{"formula": "(Ca, Si)-codoped w-AlN with Ca on 8.33% and Si on 8.33% of cation sites", "case": "zero external stress, random alloy modelled by one Al₄₀Ca₄Si₄N₄₈ SQS", "xc": "HSE06 hybrid DFT", "remark": "the same calculation in r2SCAN+rVV10 missed its lab check", "high-frequency dielectric constant perpendicular to the c axis": 4.25, "extraordinary component of the high-frequency dielectric tensor, E ∥ c": 4.41}